First-principles data

Formula & Space group & Method & Remark & Average volume per atom [Å3/atom] \\
\hline
TaTiCo6 & Cmmm & r²SCAN & doubtful & 12 \\
tetragonal Ti$_2$Co$_2$In & P4/mbm, #127 & SevenNet-0 (machine-learned potential) & - & 15 \\
HfNi3Zn2 & P-3m1 & r²SCAN & - & 13 \\
Ca4S3 & R-3m & PBEsol & - & 25 \\